Within r²SCAN, CaRuCoSi2 [I-4m2] is found to have a density of 5.350 g/cm³, a mean distance to the nearest neighbour of 2.478 Å, a lattice constant a of 4.027 Å, a lattice constant c of 9.807 Å and a mean distance from the Co site to its 4 nearest neighbours of 2.313 Å.